An O atom (neighbours Ga at 1.83 Å (which has 4 O), Zn at 1.95 Å (4 O), Zn at 1.96 Å (4 O); 3.17 Å from the defect) at an O vacancy holding one H (charge -1; as H on metal; the missing O was bonded to 2 Ga and 1 Zn; nearest metals Ga at 1.8 Å, Ga at 1.8 Å, Zn at 2.4 Å, Zn at 3.0 Å and Zn at 3.3 Å) in gallium zinc oxide (amorphous, 1 Ga per 1 Zn) was studied in LAK ΔSCF on r²SCAN geometries (remark: not checked against measurements; a learned potential made the glass; metals trap two of the electrons; without the cell's charged background, about 0.2 eV higher per unit of positive charge), where its O 1s binding energy relative to the average for oxygen in the defect-free film equals -0.56 eV.

A self-supporting film (orientation (111), thickness 0.64 nm) of cubic tantalum nitride [Fm-3m, no. 225] (5 atomic layers, both faces Ta-terminated, 300 K, current along [10-1]) was studied in PBEsol on rescaled r²SCAN geometries (remark: not checked against measurements), where its ballistic conductance per unit width at E − EF = -0.2 eV equals 5.20 G₀/nm, its ballistic conductance per unit width at E − EF = -0.1 eV equals 4.88 G₀/nm, its ballistic conductance per unit width at E − EF = +0.1 eV equals 7.38 G₀/nm and its ballistic conductance per unit width at E − EF = +0.2 eV equals 7.83 G₀/nm.